Formula & Symmetry & Case & experimental value & Method & Remark & Result \\
\hline
a shorted capacitor of polar (Pca21) ZrO2 (111) between N-ended VN(111) electrodes & - & 6 cation planes thick, rock-salt VN strained to fit the film, abrupt single-domain model, polarization counted from cubic fluorite & - & LDA on r2SCAN+rVV10 geometries & not checked against measurements; the electrode is strained by up to 6.5%; an electrode reconstructed & E$_{z}$ in the film (+z along the out-of-plane polarization) 2.1 MV/cm \\
gaseous Pt(PF3)2 & - & name: bis(trifluorophosphine)platinum & - & ωB97X-D3(BJ) & - & central atom–ligand distance d(Pt–P) 2.186 Å; bond angle ∠(P–Pt–P) 151 deg \\
α-cristobalite SiO$_{2}$(101) surface with a single-silanol density of 4.9 nm⁻² & - & reaction aniline → NHPh* + H* (by N-H scission, opening one of the surface's Si-O bonds), surface cell area 1.63 nm² & - & r2SCAN+rVV10 & - & q$_{Bader}$ of the reacting Si atom at the transition state 3.31 e; q$_{Bader}$ of the reacting O atom at the transition state -1.55 e; q$_{Bader}$ of the reacting N atom at the transition state -1.45 e; q$_{Bader}$ of the reacting H atom at the transition state 0.60 e \\
gas-phase reaction PMe2(NEt2) → PMe2 + NEt2 & - & - & - & PBE0-D3(BJ) & - & P-L bond length in the reactant (L = leaving ligand, bound through N) 1.694 Å; sum of Wiberg-Mayer bond orders to the leaving ligand 0.94; relaxed force constant of the bond that breaks 391 N/m; Bader fragment charge of the leaving ligand before dissociation -0.70 e; electronic dissociation energy to frozen fragments 304 kJ/mol \\
CsCl-type CaPd & Pm-3m & r2SCAN structure & - & hybrid DFT (HSE06) & - & ⟨v$_{F}$⟩ 9.57 ×10⁵ m/s \\
amorphous multicomponent oxide with In, Ga and Zn cations in a mole ratio of 3:2:1 & - & O atom (bonded to 3 In and 1 Zn; 2.48 Å from the defect) at interstitial H (charge -1; as H on metal; nearest metals Ga at 1.8 Å, In at 2.0 Å, Zn at 2.4 Å, In at 2.5 Å and Ga at 2.8 Å) & - & DFT (r2SCAN) & such values missed their lab check; a learned potential made the glass; usually not the lowest form at this charge; includes a lasting rearrangement of the glass & ¹⁷O quadrupolar coupling constant C_Q -2.28 MHz; quadrupolar asymmetry parameter η$_{Q}$ 0.06 \\
amorphous In-Ga-Zn oxide (In:Ga:Zn = 1:1:2) & - & Ga atom (bonded to 4 O; 3.62 Å from the defect) at interstitial H (charge +1; as a hydroxyl; nearest metals Ga at 2.4 Å, Zn at 2.5 Å, Ga at 3.2 Å, In at 3.3 Å and In at 3.6 Å) & - & LAK on r2SCAN geometries & such values missed their lab check; a learned potential made the glass & ⁷¹Ga NMR quadrupolar coupling parameter C_Q -13.4 MHz \\
amorphous InGaZnO$_{4}$ with a low mass density of 4.75 g cm⁻³ & - & O atom (bonded to 2 In and 1 Ga; 3.69 Å from the defect) at an O vacancy holding one H (charge +1; as H on metal; the missing O was bonded to 3 In; nearest metals In at 1.9 Å, In at 2.1 Å, In at 2.1 Å, Zn at 3.2 Å and Zn at 3.4 Å) & - & DFT (r2SCAN) & such values missed their lab check; a learned potential made the glass & ¹⁷O quadrupolar coupling constant C_Q -4.07 MHz; quadrupolar asymmetry parameter η$_{Q}$ 0.58 \\
third intermediate in the aqueous cleavage of the Zr-O bond of Zr(OH)3-OZr(OH)3 (a cluster model of ZrO2) by HO2⁻ (keeping its O-O bond) & - & 3 further explicit waters, etchant at 1 mol/L, a path on which the metal first binds the new group; at this point: with the bond whole and a new group other than water on the metal & - & ωB97M-V/SMD//B3LYP-D4 & - & Wiberg bond index (WBI) for the Zr-O bond to the departing group 0.88; IAO atomic charge at the Zr centre 1.69 e; IAO charge on the leaving O -0.87 e \\
Re & P6$_{3}$/mmc & I$_{2}$ stacking fault on (0001), ε$_{xx}$ = ε$_{yy}$ = +2%, with x and y in the plane & - & RPBE on r2SCAN geometries & not checked against measurements & fault energy per unit area 197 mJ/m² \\
m-phase Hf$_{0.5}$Zr$_{0.5}$O$_{2}$ (P21/c) containing lanthanum at 6.25% and phosphorus at 6.25% of all cations & - & zero external stress, random alloy modelled by one Hf$_{14}$Zr$_{14}$La$_{2}$P$_{2}$O$_{64}$ SQS & - & hybrid DFT (HSE06) & not checked against measurements & shortest axis of the pseudocubic unit cell 5.184 Å; intermediate pseudocubic lattice parameter 5.231 Å; long-axis lattice parameter of the pseudocubic cell 5.390 Å \\
Si & - & point defect Se$_{Si}$, spin magnetic moments of 1 and 0 μB in charge states +1 and 0, respectively & Si (Fd-3m): defect level below the conduction band 306.7 meV (for Se, donor, optical ionisation energy) & HISS & this method missed its lab check & ε(+/0) − E$_{v}$ 1.19 eV; E$_{c}$ − ε(+/0) 0.23 eV \\